DFT results

According to harmonic transition-state theory on optB88-vdW//rev-vdW-DF2, the reaction Ni(iPr-amd)2* → Ni(CH3CH(CH2)NC(CH3)NCH(CH3)CH3)(iPr-amd)* + H* on Al/Ni-terminated NiAl(110) precovered with 2.4 CH3 per nm² (1.64 nm² cell, iPr-amd: N,N'-diisopropylacetamidinate) (remark: the same calculation in rev-vdW-DF2 missed its lab check on clean surfaces' barriers; DFT didn't follow the whole path; may be too fast, as any rise to the separated fragments isn't counted) has a log10 kf(200 °C) in s⁻¹ of 3.5, a log10 kf(300 °C) in s⁻¹ of 5.3 and a log10 kf(400 °C) in s⁻¹ of 6.5. At the r²SCAN level, V_O with added H near the a-HfO₂/a-Al₂O₃ interface (z = 5.5 Å into amorphous HfO₂, with z = 0 at interface 1) (remark: one site in one model; shallow levels aren't counted; the passivant doesn't stay bonded at the defect; includes a wider rearrangement of the stack) shows a stable charge state q at EF = EV (amorphous HfO₂) of 3 e and a charge state of lowest formation energy at the conduction band minimum of amorphous HfO₂ of 1 e. At the r2SCAN+rVV10 on rev-vdW-DF2 geometries level, an ordered monolayer of the carboxylic acid C7H6O2 (R-COOH → RCOO* + ½ H2, R = phenyl) on bare Ta(110) (remark: this kind of calculation missed its lab check; at one density or more, a carboxylate has bent over, and binds through its carbon too) shows an energetically most favorable coverage on a per-molecule basis (out of 3.72, 4.35 and 5.21) of 3.72 molecules/nm². According to LAK ΔSCF on r2SCAN geometries, a metal with a share of the trapped electrons at interstitial H (charge -1; with two electrons trapped on metals) in Ga-Zn-O in the amorphous phase (Ga:Zn at. ratio 2:1) (remark: not checked against measurements; a learned potential made the glass; without the cell's charged background, about 0.2 eV higher per unit of positive charge; some sites may ionize in a larger cell; some sites aren't minima in HSE06; most sites include a lasting rearrangement of the glass) has a Zn 2p BE shift vs. the defect-free film's Zn mean (average of 21 Zn sites) of -0.30 eV, a lowest Zn 2p chemical shift from the mean zinc binding energy in the defect-free film (21 sites where the atom is zinc) of -0.99 eV, a Zn 2p core-level shift (CLS) from the mean Zn 2p BE of the defect-free film, maximum across the 21 sites that are Zn of 0.31 eV, an average Zn 2p binding energy shift of the 3 Zn atoms coordinated by 2 O, with respect to the Zn average in the defect-free film of -0.16 eV and an average Zn 2p binding energy shift of the 18 Zn atoms coordinated by 3 O, with respect to the Zn average in the defect-free film of -0.32 eV. According to rev-vdW-DF2, the reaction 2 Ni(iPr-dad)2(g) + 3 AlH3(N(CH3)3)(g) → Ni2Al3(s) + 3 N(CH3)3(g) + 32/3 CH3CCH(g) + 19/6 H2(g) + 8 NH3(g) (iPr-dad: 1,4-diisopropyl-1,4-diazabutadiene) (remark: this method missed its lab check, putting depositions too far uphill) has an electronic energy change of the reaction, ΔE of 17.00 eV, a reaction free energy at 200 °C with each gas at 1 bar of 0.18 eV, a reaction free energy at 300 °C with each gas at 1 bar of -3.05 eV and a reaction free energy at 400 °C with each gas at 1 bar of -6.27 eV. According to GGA-PBEsol, the band of the N-H stretch of NH bonded to three Mo (one mode per cell) at the reacting site after the step NH2* → NH* + H* (earlier: NH2 is adsorbed alone) on bare Mo(110) (1.1 nm² cell) (remark: such values missed their lab check in r2SCAN+rVV10; the product may have lower forms) has a harmonic frequency of 3377 cm^-1. According to LAK + defect scattering theory, an interstitial O atom paired with an Al vacancy in Al₂Ca (space group Fd3̄m) (remark: not checked against measurements) has a dilute-limit defect resistivity per at.% of 26.0 μΩ cm per at.%. According to RPBE//rev-vdW-DF2, H elimination from cyclo[CH₂CH₂CH₂CH₂CH₂]* to cyclo[CH₂CH₂CH₂CH₂CH]* + H* on HfSi(210) with Si termination (axes b < c < a) has an energy barrier for the surface reaction from the adsorbed initial state of 1.39 eV and a transition-state energy referenced to the vapour-phase reactant of 1.46 eV.